Simulation summary

When rutile-type iridium oxide is calculated with revPBE+D3, the magnetic moment per atom is 0.00 μB per atom. We ran DFT-LDA on monoclinic FeTe₂O₅Br in P2₁/c (remark: it relaxed far from the starting structure) and found that its magnetic moment per atom is 0.00 μB per atom. We ran revPBE+D3 on cubic gadolinium arsenide (GdAs) in Fm-3m and found that its magnetic moment per atom is 3.50 μB per atom. We ran BEEF-vdW on iseite (Mn₂Mo₃O₈) and found that its magnetic moment per atom is 0.00 μB per atom. When CsCl-type LuPd in Pm-3m is calculated with r2SCAN+D3, the magnetic moment per atom is 0.00 μB per atom. When frohbergite (iron ditelluride) is calculated with PBE0, the magnetic moment per atom is 0.00 μB per atom. When Mn7SiO12 in I41/acd is calculated with r2SCAN0, the magnetic moment per atom is 1.45 μB per atom. Measurements on Tm (P63/mmc) find a saturation moment per atom of 7.14 μB (extrapolated to 0 K). We ran DFT-LDA on hcp thulium in P6₃/mmc (remark: 4f moments left out) and found that its magnetic moment per atom is 0.00 μB per atom. When Ni2P in P-62m is calculated with optB86b-vdW, the magnetic moment per atom is 0.00 μB per atom. In the lab, Fe3Al (Fm-3m) shows a saturation moment per atom of 1.3 μB. When D03-ordered triiron aluminide is calculated with optB86b-vdW, the magnetic moment per atom is 1.47 μB per atom. When trigonal cerium(III) oxide (Ce₂O₃) in P-3m1 is calculated with revPBE+D3, the magnetic moment per atom is 0.40 μB per atom. When cubic Cu₃CdTi₄O₁₂ in Im-3 is calculated with HSEsol (remark: in its own antiferromagnetic order), the magnetic moment per atom is 0.00 μB per atom. When FeB-type titanium monoboride is calculated with vdW-DF3-opt2, the magnetic moment per atom is 0.00 μB per atom. When pyrophanite (manganese titanate) is calculated with PBE+U (remark: in its own antiferromagnetic order), the magnetic moment per atom is 0.00 μB per atom. When uvarovite garnet Ca₃Cr₂Si₃O₁₂ is calculated with revPBE (remark: in its own antiferromagnetic order), the magnetic moment per atom is 0.00 μB per atom. When CsCeCdSe3 in Cmcm is calculated with vdW-DF-cx, the magnetic moment per atom is 0.17 μB per atom.